DFT results

HSE06+D3 run on Pt2S3Se [P21/m, no. 11], sheet, 1-layer slab finished: electron affinity χ = 4.28 eV
PBEsol+U run on PrTeCl [P4/nmm], (100) surface, 4.4 Å film finished: electron affinity χ = 4.09 eV
TM run on Fr2TlRhF6 [Fm-3m, no. 225], (110) surface, d_slab = 13.1 Å finished: electron affinity χ = 2.72 eV
HSE06 run on In2TeMoO8 [Cmmm, no. 65], (010) surface, d_slab = 3.5 Å finished: electron affinity χ = 4.53 eV
HSE06+D3 run on ZrTeS4 [C2/m, no. 12], sheet, 5 ML finished: electron affinity χ = 4.59 eV
PBEsol+SOC run on Mg2STe [R3m], (11-20) surface, 6.4 Å film finished: electron affinity χ = 3.25 eV
vdW-DF run on Y2GeCl2 [R-3m, no. 166], sheet, 1-layer slab finished: electron affinity χ = 3.99 eV
HSE06 run on K2Sn3Te5 [C2/m], (100) surface, 13.6 Å film finished: electron affinity χ = 3.40 eV
r²SCAN run on yttrium oxide (Y2O3), (001) film, approximately 13 Å thick, with Sc on the outermost Y sites finished: electron affinity χ = 1.87 eV
PBEsol run on Li6S2Se [I4/mmm], (101) surface, 15.8 Å film finished: electron affinity χ = 1.83 eV
r²SCAN run on BaCuBi [P-6m2, no. 187], (11-20) surface, d_slab = 11.6 Å finished: electron affinity χ = 3.06 eV
TASK run on Cs2CaCdI6, (10-10) film, film thickness ~7 Å finished: electron affinity χ = 1.85 eV
PBEsol run on Rb2LiCoCl6 [P-3m1, no. 164], (11-20) surface, d_slab = 6.8 Å finished: electron affinity χ = 4.45 eV
r²SCAN run on RaSrCdSb2 [Cmc21, no. 36], (010) surface, d_slab = 9.4 Å finished: electron affinity χ = 1.79 eV
TM run on BaGaSbF [P4/nmm, no. 129], (100) surface, d_slab = 9.6 Å finished: electron affinity χ = 3.10 eV
HISS run on Cd2Zn3STe4 [R3m, no. 160], (11-20) surface, d_slab = 4.3 Å finished: electron affinity χ = 2.91 eV